Simulation summary

a-In-W-O (In:W = 14:1) containing an H_i defect, 156-atom supercell, sample 6 | DD-PBE0 (remark: a learned potential made the glass; the activation energy is too high, to judge by measurements on In-Ga-Zn oxides) | percolation threshold energy for long-range hopping above the most stable site, charge state +1 1.51 eV
interstitial H in amorphous In-Ga-Zn oxide (In:Ga:Zn = 1:3:2), 168-atom sample no. 3 | HSE06 hybrid DFT (remark: a learned potential made the glass; the activation energy is too high, to judge by measurements) | percolation threshold energy for long-range hopping above the most stable site, charge state +1 1.59 eV